First-principles data

4H-SiC, substitutional La impurity at the Si site, 4H, Si(k) site, q = -1, free-carrier scattering neglected, directionally averaged by HSE06 (partly with r2SCAN force constants) + T-matrix and Boltzmann transport (remark: the same calculation in r2SCAN missed its lab check on dopants that give free carriers; the defect's scattering is probably a little low; rough, as it's largely extrapolated to long waves; from a small supercell, whose images affect the defect strongly) → κph (T = 300 K, n_def = 1 × 10²¹ cm⁻³) 36.2 W/(m K)